* monoclinic ZrO2, Ga substituting for Zr next to La substituting for Zr, charge -1, spin 1/2, about C1 symmetry, nucleus: O with 1 O at 2.12 Å and 3 Zr at 2.14 to 2.18 Å, with the most spin: HSE06 hybrid DFT (remark: this charge is never the stable one) p-orbital spin population in the atom's PAW sphere 0.433 electrons
* wurtzite AlN (P63mc), Li on Al's site next to Ti on Al's site, charge -2, spin 1/2, about Cs symmetry, nucleus: N with 2 Al at 1.82 Å, 1 Ti at 1.86 Å and 1 Li at 2.08 Å, 1.86 Å from the atom with the most spin: HSE06 hybrid DFT p-orbital spin population in the atom's PAW sphere -0.023 electrons
* zircon-type HfSiO4, Si on the Hf site next to Si on the Hf site, charge +1, spin 1/2, about C1 symmetry, nucleus: O with 1 Si at 1.70 Å and 1 Hf at 2.35 Å, with the most spin: HSE06 hybrid DFT p-orbital spin population in the atom's PAW sphere 0.697 electrons
* α-Al2O3 (R-3c, #167), Ir at an interstitial site, charge +2, spin 1/2, about Ci symmetry, nucleus: O with 4 Al at 1.88 to 2.08 Å and 1 Ir at 2.22 Å, 2.22 Å from the atom with the most spin, mean of 2 alike: HSE06 hybrid DFT p-orbital spin population in the atom's PAW sphere 0.122 electrons